DFT results

1. hexagonal YVGe₃ in P6₃/mmc: DFT-r2SCAN Bader partial charge averaged over Y sites 1.74 e, Bader partial charge averaged over V sites 0.86 e, Bader partial charge averaged over Ge sites -0.86 e